Computed values

## Bi2Sb6SeSTe10 in Pm
revPBE+D3(BJ) results
ΔE$_{mix}$ vs. Cm BiSb$_{3}$SeTe$_{5}$ and Cm BiSb$_{3}$STe$_{5}$: 1.379 meV atom⁻¹